Calculated properties

DFT-HSE06 run on MgCuSTe (P4/mmm) finished: atomic volume = 19.9 Å^3/atom
DD-RSH-CAM run on SrPbMo2O8 (I-4), on the lattice of CaPbMo2O8 finished: theoretical band gap = 4.93 eV
RPA@r2SCAN run on BaCaSn2O6 (P4/mmm) finished: E_form = -2.45 eV/atom
PET-MAD-S 1.6 (machine-learned potential) run on B20 PtAl (P213), uniaxial ε_[001] = -2.4%, ε⊥ = 0 finished: strain-induced change in total energy = 7.497 meV/atom, uniaxial normal stress (compression negative) = -7.088 GPa